{"compound": "Mg2CdZnS4", "space_group": "#156", "system": "P3m1 configuration, 30% heteroatomic pairs", "method": "PBEsol+D3(BJ)", "remark": "doubtful: it includes the strain energy of another functional's geometry", "heat of formation [eV/atom]": -1.12}
{"compound": "LaAgO3", "space_group": "Ama2", "method": "SevenNet-l3i5 (machine-learned potential)", "heat of formation [eV/atom]": -1.79}
{"compound": "Mn2Ir3Ge", "space_group": "#194", "method": "DFT (PBEsol)", "remark": "not the ground state", "heat of formation [eV/atom]": 0.10}
{"compound": "InScB2N4", "space_group": "#156", "method": "RPA@r²SCAN", "heat of formation [eV/atom]": -0.32}
{"compound": "Sr2UNiO6", "space_group": "#225", "method": "DFT (PBEsol)", "heat of formation [eV/atom]": -2.69}
{"compound": "BaMn2Si2", "space_group": "#139", "method": "r²SCAN-L", "remark": "doubtful: it includes the strain energy of another functional's geometry", "heat of formation [eV/atom]": -0.33}
{"compound": "Co4CuRhAl2", "space_group": "#65", "method": "DFT (PBEsol)", "heat of formation [eV/atom]": -0.19}
{"compound": "RuSe4", "space_group": "C2/m", "method": "r²SCAN+rVV10", "remark": "doubtful: it includes the strain energy of another functional's geometry", "heat of formation [eV/atom]": -0.20}